[r²SCAN] Al [No. 225], under uniaxial tension along [111], all other stress components relaxed: interatomic distance for the most elongated Al–Al neighbor pair under 12.5% tensile strain = 3.040 angstrom, interatomic distance for the most elongated Al–Al neighbor pair under 15% tensile strain = 3.087 angstrom
[r²SCAN] Al2Au [No. 225], CaF2 prototype, tensile axis ∥ [100], all other σ_ij = 0 (remark: past the first instability in r2SCAN): interatomic distance for the most elongated Al–Al neighbor pair under 32.5% tensile strain = 3.979 angstrom, interatomic distance for the most elongated Al–Al neighbor pair under 35% tensile strain = 4.054 angstrom, interatomic distance for the most elongated Al–Al neighbor pair under 37.5% tensile strain = 4.129 angstrom, interatomic distance for the most elongated Al–Al neighbor pair under 40% tensile strain = 4.204 angstrom
[r²SCAN] Al3Sc [Pm-3m], L12 structure, in tension along [100], other stresses relaxed: interatomic distance for the most elongated Al–Al neighbor pair under 0% tensile strain = 2.887 angstrom, interatomic distance for the most elongated Al–Al neighbor pair under 1% tensile strain = 2.899 angstrom, interatomic distance for the most elongated Al–Al neighbor pair under 2.5% tensile strain = 2.918 angstrom, interatomic distance for the most elongated Al–Al neighbor pair under 5% tensile strain = 2.951 angstrom, interatomic distance for the most elongated Al–Al neighbor pair under 7.5% tensile strain = 2.983 angstrom, interatomic distance for the most elongated Al–Al neighbor pair under 10% tensile strain = 3.017 angstrom